{"compound": "NaLi2As", "space_group": "Fm-3m", "method": "PET-OMat-S (machine-learned potential)", "cell volume per atom [Å3/atom]": 16.6}
{"compound": "rock-salt BeO", "method": "WC", "energy difference ΔE with respect to the zincblende phase [meV per atom]": 413.5}
{"compound": "CaInAlGe2", "space_group": "P3m1", "method": "WC", "cell volume per atom [Å3/atom]": 23.0}
{"compound": "Al₂AgB₆", "space_group": "P6/mmm", "method": "rSCAN", "computed band gap Eg [eV]": 0.00}